Computed values

formula & space group & system & method & remark & result \\
\hline
Cs2HfF4Br2 & C2/m & +3% biaxial strain in the (001) plane & r2SCAN meta-GGA & - & volume 29.3 Å³/atom \\
ZrIrSb & P-62m & - & r2SCAN+SOC & - & volume 19.6 Å³/atom \\
Sr$_{2}$CoPd$_{3}$Ga$_{4}$ & P-4m2 & - & MS-PBEl & - & density of states within about 0.2 eV of the Fermi level 0.531 states/eV per atom; spin polarisation near the Fermi level -4.41 %; largest spin moment on one atom 1.427 μB \\
LaNiAl & C2/m & +1.12% shear strain between [010] and [100] & SOGGA & - & density of states within about 0.2 eV of the Fermi level 0.519 states/eV per atom \\
ScInC$_{3}$N$_{6}$ & Cm & on the lattice of YScC3N6 & HSE06 hybrid DFT & - & calculated smallest direct gap 3.054 eV; median energy of the optical transitions 7.429 eV \\
PdAl$_{2}$F$_{5}$ & P4/mmm & - & DFT (PBEsol) & - & density of states within about 0.2 eV of the Fermi level 0.107 states/eV per atom \\
Sc$_{4}$RhCo$_{2}$Hg & R-3m & -2.4% biaxial strain in the (0001) plane & DFT (PBEsol) & - & lattice constant a 4.422 Å; lattice constant c 23.10 Å; density 7.656 g/cm³; mean distance to the nearest neighbour 2.711 Å; shortest distance from Hg to its first shell of neighbours 2.802 Å; longest distance from Hg to its first shell of neighbours 3.255 Å \\
Fe$_{10}$CoPt & P-1 & - & EAM (force field) & - & volume 11.5 Å³/atom \\
Ge2Te3 & P1 & - & DFT (PBEsol) & - & calculated band gap 0.00 eV \\
TaMnRu$_{6}$ & P4/mmm & - & r2SCAN meta-GGA & doubtful & density 12.38 g/cm³; mean distance to the nearest neighbour 2.650 Å; lattice constant a 5.432 Å; lattice constant c 3.829 Å; mean distance from the Ru site to its 12 nearest neighbours 2.714 Å \\
Zr$_{2}$In$_{2}$C & R-3m & - & PET-OMAD-S (machine-learned potential) & - & energy of formation -0.62 eV/atom \\
TaOsAgO$_{6}$ & P312 & +1% biaxial strain in the (0001) plane & DFT (PBEsol) & - & volume 12.5 Å³/atom \\
Au2CdGeTe4 & Fmm2 & - & DFT-LDA & - & density of states within about 0.4 eV of the Fermi level 0.250 states/eV per atom \\
Y$_{2}$TaMoCSi$_{2}$ & Cm & - & HSE06 hybrid DFT & - & density of states within about 0.2 eV of the Fermi level 0.286 states/eV per atom \\
Cr$_{3}$Fe & Cmcm & - & PET-OMat-S (machine-learned potential) & - & energy of formation 0.10 eV/atom \\
La$_{2}$MnO$_{4}$ & I4/mmm & - & DFT (PBEsol) & - & volume 13.2 Å³/atom \\